DFT results

1. orthorhombic Mg2BO4H (space group Pna21): r²SCAN+rVV10 V/N 8.7 Å³/atom
2. triclinic Rh3FeCu2O7 (space group P-1): r²SCAN+U stabilization energy of the most stable spin configuration found, collinear or not, relative to the trial's own configuration 0.0 meV per magnetic atom, frozen-geometry noncollinear (NCL) energy gain 0.0 meV per magnetic atom, E(lowest collinear) − E(noncollinear) 0.0 meV per magnetic atom, E(lowest coplanar or collinear) − E(noncoplanar) 0.0 meV per magnetic atom, energy of the FM state above the lowest magnetic order (collinear or noncollinear) 144 meV per magnetic atom, μ₀M (noncollinearity allowed) 0.00 T
3. orthorhombic Hg2AuRh3Y2 (space group Cmmm), (221) surface plane: r²SCAN+rVV10 surface energy γ 1.52 J/m2
4. Na2CuNiF6 (space group P21/c): r2SCAN meta-GGA formation enthalpy -2.46 eV/atom
5. Ba3O2(O2) (space group P63/mmc): r2SCAN meta-GGA density 4.89 g/cm3, formation energy ΔEcp relative to the most competing phases 81 meV per atom, cohesive energy 4.89 eV/atom
6. orthorhombic NiMnY2 (space group Pmc21): r2SCAN meta-GGA formation enthalpy -0.18 eV/atom
7. Mn2SeS (space group P-6m2): r2SCAN meta-GGA bulk modulus 74 GPa
8. YFe2B2 (space group I4/mmm), (001) surface: GGA-PBEsol surface energy γ 2.05 J/m2